At the r²SCAN level, U3Bi2N2 (space group I4/mmm) shows a formation energy of -1.08 eV/atom.